First-principles data

ordered PtGe0.5Si0.5(010) surface [Pmc2_1] (6.1 Å thin film) was studied in AM05 (remark: doubtful: it includes the strain energy of another functional's geometry), where its surface energy γ equals 1.85 J m-2.
Within PBE, NaAu2CdGe2(100) surface [Imm2] (8.6 Å thin film) is found to have a surface energy γ of 0.58 J m-2.
Within LDA, CaAg(001) surface [Cmcm] (9.1 Å thin film) (remark: doubtful: it includes the strain energy of another functional's geometry) is found to have a surface energy γ of 0.86 J m-2.
NiCuZn2(110) surface [P4/mmm] (3.8 Å thin film) was studied in PBE, where its surface energy γ equals 1.31 J m-2.
PdNiSi2(010) surface [Pmmn] (6.6 Å thin film) was studied in r2SCAN, where its surface energy γ equals 1.34 J m-2.
Within LAK, the (010) surface of TiGeO4 [Cmmm] (9.8 Å film) (remark: doubtful: it includes the strain energy of another functional's geometry) is found to have a surface energy γ of 1.36 J m-2.
Cu2PdSn(010) surface [P2_1/m] (6.6 Å thin film) was studied in MACE-MPA-0 (machine-learned potential), where its surface energy γ equals 0.82 J m-2.
InScNP(11-20) surface [R3m] (7.5 Å thin film) was studied in PBEsol, where its surface energy γ equals 0.65 J m-2.
B27 titanium monosilicide(001) surface (19.9 Å thin film) was studied in LDA (VWN) (remark: doubtful: it includes the strain energy of another functional's geometry), where its surface energy γ equals 2.86 J m-2.
ordered In0.5Ga0.5As(11-20) surface [P3m1] (6.3 Å thin film) was studied in r2SCAN (remark: doubtful: it includes the strain energy of another functional's geometry), where its surface energy γ equals 0.56 J m-2.
Within PBEsol, the (001) surface of MnP-type PdSi [Pnma] (9.1 Å film) is found to have a surface energy γ of 1.81 J m-2.
ordered GaAs0.5P0.5(010) surface [Cm] (11.7 Å thin film) was studied in MACE-MPA-0+D3(BJ) (machine-learned potential), where its surface energy γ equals 0.85 J m-2.
ordered InP0.2As0.8(100) surface [I-4] (19.1 Å thin film) was studied in PBEsol, where its surface energy γ equals 0.79 J m-2.
Within LDA, rock-salt magnesium selenide(110) surface (11.7 Å thin film) (remark: doubtful: it includes the strain energy of another functional's geometry) is found to have a surface energy γ of 0.88 J m-2.
B20-type manganese monogermanide(001) surface (7.0 Å thin film) was studied in PET-OMat-S (machine-learned potential), where its surface energy γ equals 1.25 J m-2.
Within PBEsol, aluminium oxide(11-20) surface [R3m] (7.5 Å thin film) is found to have a surface energy γ of 1.66 J m-2. Measurements on Al2O3 (phase not stated) find a mean surface energy of 0.905 J/m² (face).
Within PBEsol, the (110) surface of RhPd [P4/mmm] (5.8 Å film) is found to have a surface energy γ of 2.28 J m-2.
PdAuSn2(10-10) surface [P-3m1] (11.0 Å thin film) was studied in SevenNet-l3i5 (machine-learned potential), where its surface energy γ equals 0.48 J m-2.
Within PBEsol, WPt3(100) surface [I4/mmm] (7.8 Å thin film) (remark: doubtful: it includes the strain energy of another functional's geometry) is found to have a surface energy γ of 2.64 J m-2.
cobalt digermanide(10-10) surface [P-3m1] (10.5 Å thin film) was studied in PBE, where its surface energy γ equals 0.48 J m-2.
Within LDA, RuGe(110) surface [Pm-3m] (17.0 Å thin film) is found to have a surface energy γ of 1.63 J m-2.
Within SevenNet-l3i5 (machine-learned potential), Na4IrO4(001) surface [I4/m] (9.4 Å thin film) is found to have a surface energy γ of 0.42 J m-2.
ordered Hf0.5Ti0.5O2(100) surface [C2/m] (15.2 Å thin film) was studied in MACE-MPA-0 (machine-learned potential), where its surface energy γ equals 0.88 J m-2.
Within r2SCAN, the (11-20) surface of wurtzite MgTe [P63mc] (9.2 Å film) is found to have a surface energy γ of 0.35 J m-2.